According to r2SCAN, HfZrNb2W2 [Pmma, #51] (constrained to the HfZrV2W2 lattice) has a calculated band gap E_g of 0.0 eV. According to RPBE, ScSn2 [Fd-3m, #227] has an electronic density of states near the Fermi level (within about 0.2 eV) of 1.232 states/eV per atom.